First-principles data

Q: What does r²SCAN give for Sc3SnO2 (P63/mmc) (+2.25% shear strain between [0001] and [1-100])?
A: The calculated band gap is 0.00 eV.

Task: estimate the PBE0 result for CO2 (Cmce) (at 2 GPa).
Answer: calculated band gap 9.38 eV

Q: What does HSE give for MgZnHg4S6 (Cm) (on the lattice of MgZnHg4Se6)?
A: The calculated band gap is 1.02 eV.

Q: What does PBE0@PBE give for AuCl₃ (P2₁/c) (at 4 GPa)?
A: The calculated band gap is 2.99 eV.